Computed values

wurtzite AlN containing 66.7 at.% gallium relative to total cations, stress-free, Ga$_{32}$Al$_{16}$N$_{48}$ SQS supercell, one configuration, monodomain by DFT-HSE06 (remark: not checked against measurements) → elastic constant C$_{11}$ 379 GPa, elastic constant C$_{12}$ 136 GPa, elastic constant C$_{13}$ 100 GPa, elastic constant C$_{33}$ 403 GPa, elastic constant C$_{44}$ 106 GPa
model native oxide of W: a-WO$_3$, 4.1 OH nm⁻², bis(cyclopentadienyl)dihydridomolybdenum adsorbed, simulation cell cross-section 1.46 nm² by r2SCAN+rVV10 (remark: one patch of a glass that a learned potential made) → d(Mo_ads–H_surf), shortest 2.46 angstrom, net Bader charge of the adsorbed molecule 0.22 e